Calculated properties

## germanium, substitutional copper atom (Cu_Ge), at the measured lattice, charge -2, spin 1/2, about Cs symmetry, nucleus: Ge with 4 Ge at 2.45 to 2.47 Å, 5.95 Å from the atom with the most spin, mean of 2 alike
r²SCAN on HSE06 geometries results
remark: probably depends on the cell's size; sensitive to the k-mesh; the isotropic part lacks core polarization
a_iso(⁷³Ge): -13.2 MHz
uniaxial part (A∥ − A_iso)/2 of the Ge-73 hyperfine tensor: -2.20 MHz